formula & space group & theory & remark & static relative permittivity \\
\hline
monoclinic Al₄PSbAs₂ & #6 & GGA-PBEsol & doubtful & 12.0 \\
cubic Mg₃ZnSe₄ & #215 & GGA-PBEsol & - & 8.0 \\